With r2SCAN+rVV10, we obtain for a v_Te⁰ center (site 2 of 6) in trigonal TiMoSeTe3 [P3m1] (36-atom supercell) (remark: doubtful: the cell, or its vacuum, may be too small for this result) a mean outward shift of the defect site's first shell of neighbours of 0.794 Å and a largest shift of a host atom of 1.884 Å.

With r²SCAN, we obtain for a v_Pd⁰ center (site 1 of 3) in tetragonal ScPd5In4 [P4/mmm] (40-atom supercell) a mean outward shift of the defect site's first shell of neighbours of -0.026 Å and a largest shift of a host atom of 0.053 Å.

Calculations on a v_Mg⁰ center (6-fold site) in C14 Laves phase BaMg2 (36-atom supercell) with r²SCAN yield a mean outward shift of the defect site's first shell of neighbours of 0.053 Å and a largest shift of a host atom of 0.063 Å.

With r2SCAN+rVV10, we obtain for a S_Ge⁰ center (site 4 of 8) in monoclinic ordered GeS0.125Se0.375Te0.5 [Pm] (32-atom supercell) a mean outward shift of the defect site's first shell of neighbours of 0.083 Å and a largest shift of a host atom of 0.360 Å.

Calculations on a v_Sr⁰ center (next to 5 Ga and 3 Ir) in monoclinic Sr2IrGa2 [C2/m] (30-atom supercell) with r²SCAN yield a mean outward shift of the defect site's first shell of neighbours of 0.005 Å and a largest shift of a host atom of 0.509 Å.

With r²SCAN, we obtain for a v_Cd⁰ center (site 4 of 5) in monoclinic Cd5ZnS6 [Pm] (24-atom supercell) a mean outward shift of the defect site's first shell of neighbours of -0.046 Å and a largest shift of a host atom of 0.105 Å.

With r²SCAN, we obtain for an Y_La⁰ center (site 1 of 2) in monoclinic La2Y2Sc2O9 [Cm] (30-atom supercell) a mean outward shift of the defect site's first shell of neighbours of -0.079 Å and a largest shift of a host atom of 0.126 Å.

Calculations on a Nb_Mo⁰ center in tetragonal Nb2MoSi2 [P4/mbm] (30-atom supercell) with r²SCAN yield a mean outward shift of the defect site's first shell of neighbours of 0.040 Å and a largest shift of a host atom of 0.041 Å.